Calculated properties

We ran DFT-LDA on a neutral Si vacancy in ZnSiN2 in P3m1 (36-atom cell) (remark: doubtful: the moment doesn't fit the electron count, so bands are partly filled on this k-mesh) and found that its net spin magnetic moment per cell is 1.315 μ_B and its highest spin moment of any atom is 0.205 μ_B.

When an As atom occupying an O lattice site (AsO) (site 3 of 3) in orthorhombic tantalum pentoxide in Cmmm (substitution level 1/20) is calculated with GGA-PBE, the net spin magnetic moment per cell is 1 μ_B and the highest spin moment of any atom is 0.365 μ_B.

When a P atom occupying a Se lattice site (PSe) (site 2 of 3) in trigonal ordered TlGaS<sub>0.5</sub>Se<sub>1.5</sub> in P3m1 (16.7% P-doped) is calculated with DFT-LDA (remark: doubtful), the net spin magnetic moment per cell is 0.221 μ_B and the highest spin moment of any atom is 0.051 μ_B.

We ran GGA-PBE on a N atom occupying an O lattice site (NO) (site 6 of 6) in monoclinic ordered In<sub>0.5</sub>Ga<sub>1.5</sub>O<sub>3</sub> in Cm (substitution level 1/18) and found that its net spin magnetic moment per cell is 1 μ_B and its highest spin moment of any atom is 0.625 μ_B.

When a neutral vacancy on the N sublattice (VN) (site 3 of 8) in monoclinic ordered Ge<sub>0.5</sub>Si<sub>2.5</sub>N<sub>4</sub> in Pm (simulation box of 28 atoms) is calculated with GGA-PBEsol (remark: doubtful), the net spin magnetic moment per cell is 0.500 μ_B and the highest spin moment of any atom is 0.033 μ_B.

We ran GGA-PBE on a S atom occupying a N lattice site (SN) (site 2 of 4) in alpha-silicon nitride (substitution level 1/16) (remark: doubtful: the moment doesn't fit the electron count, so bands are partly filled on this k-mesh) and found that its net spin magnetic moment per cell is 0.893 μ_B and its highest spin moment of any atom is 0.050 μ_B.

When a neutral Li-on-Si antisite defect (LiSi) in orthorhombic LiSiNO in Pca2<sub>1</sub> (simulation box of 32 atoms) is calculated with GGA-PBE, the net spin magnetic moment per cell is 3 μ_B and the highest spin moment of any atom is 0.515 μ_B.

We ran DFT-LDA on a Zn atom occupying an In lattice site (ZnIn) in rhombohedral ordered In<sub>0.5</sub>Al<sub>1.5</sub>O<sub>3</sub> in R3 (substitution level 1/4) and found that its net spin magnetic moment per cell is 1 μ_B and its highest spin moment of any atom is 0.105 μ_B.

We ran GGA-PBE on O substituting for N in BaCa2NSb in P4/mmm (12.5% O) (remark: doubtful) and found that its net spin magnetic moment per cell is 0.499 μ_B and its highest spin moment of any atom is 0.009 μ_B.

We ran DFT-LDA on a neutral Al-on-As antisite defect (AlAs) in aluminum arsenide (simulation box of 54 atoms) (remark: doubtful) and found that its net spin magnetic moment per cell is 1.979 μ_B.

When a Fe atom occupying a Mo lattice site (FeMo) (site 2 of 3) in monoclinic Mo<sub>3</sub>ZrTe<sub>8</sub> in Pm (substitution level 1/6) is calculated with HSEsol, the net spin magnetic moment per cell is 1.683 μ_B and the highest spin moment of any atom is 3.202 μ_B.

We ran DFT-LDA on a neutral vacancy on the Si sublattice (VSi) (site 1 of 4) in trigonal ordered Sn<sub>0.2</sub>Si<sub>0.8</sub>C in P3m1 (simulation box of 30 atoms) (remark: doubtful) and found that its net spin magnetic moment per cell is 0.239 μ_B and its highest spin moment of any atom is 0.052 μ_B.

We ran r²SCAN on a neutral vacancy on the Al sublattice (VAl) in trigonal AlInYN<sub>3</sub> in P3m1 (simulation box of 24 atoms) and found that its net spin magnetic moment per cell is 3 μ_B and its highest spin moment of any atom is 0.426 μ_B.

When a neutral vacancy on the La sublattice (VLa) in rhombohedral AgLaF<sub>4</sub> in R-3m (simulation box of 24 atoms) is calculated with GGA-PBE (remark: doubtful: the moment doesn't fit the electron count, so bands are partly filled on this k-mesh), the net spin magnetic moment per cell is 1.5 μ_B and the highest spin moment of any atom is 0.527 μ_B.

When N substituting for O in La2O3 in P6/mmm (1 in 18) is calculated with r²SCAN, the net spin magnetic moment per cell is 1 μ_B and the highest spin moment of any atom is 0.746 μ_B.

When a neutral vacancy on the N sublattice (VN) (next to 1 In, 4 Sc and 1 Y) in tetragonal InSc<sub>2</sub>YN<sub>4</sub> in I4/mmm (simulation box of 32 atoms) is calculated with r²SCAN (remark: doubtful), the net spin magnetic moment per cell is 0.445 μ_B and the highest spin moment of any atom is 0.077 μ_B.

We ran PBE+D3(BJ) on a Sb atom occupying a Mo lattice site (SbMo) (site 4 of 4) in trigonal MoSSe in P3m1 (8.33% Sb-doped) (remark: doubtful) and found that its net spin magnetic moment per cell is 0.348 μ_B and its highest spin moment of any atom is 0.121 μ_B.

When a Mo atom occupying an As lattice site (MoAs) in rhombohedral sodium hexafluoroarsenate in R-3 (substitution level 1/4) is calculated with WC, the net spin magnetic moment per cell is 0.999 μ_B and the highest spin moment of any atom is 0.781 μ_B.

When a neutral As vacancy (site 1 of 2) in MgSiAs2O8 in Amm2 (24-atom cell) is calculated with GGA-PBEsol, the net spin magnetic moment per cell is 3 μ_B and the highest spin moment of any atom is 0.602 μ_B.

We ran GGA-PBEsol on a neutral Se-on-Sb antisite defect (SeSb) in rhombohedral NaSbSeTe in R3m (simulation box of 28 atoms) (remark: doubtful) and found that its net spin magnetic moment per cell is 0.499 μ_B and its highest spin moment of any atom is 0.108 μ_B.

We ran optB88-vdW on Ni substituting for Ag in rock-salt AgCl in Fm-3m (1 in 16) and found that its net spin magnetic moment per cell is 1.074 μ_B and its highest spin moment of any atom is 1.019 μ_B.

When an As atom occupying a Se lattice site (AsSe) (site 1 of 2) in monoclinic ordered GeS<sub>0.5</sub>Se<sub>1.5</sub> in C2 (8.33% As-doped) is calculated with GGA-PBE, the net spin magnetic moment per cell is 1 μ_B and the highest spin moment of any atom is 0.328 μ_B.

We ran HSE on Br substituting for O (site 2 of 3) in Pb2ZrTiO6 in I4mm (1 in 18) (remark: doubtful) and found that its net spin magnetic moment per cell is 1 μ_B.

When a Hg atom occupying a Ga lattice site (HgGa) in tetragonal Ga<sub>2</sub>S<sub>2</sub>Te in I4<sub>1</sub>md (substitution level 1/12) is calculated with GGA-PBEsol, the net spin magnetic moment per cell is 0.988 μ_B and the highest spin moment of any atom is 0.159 μ_B.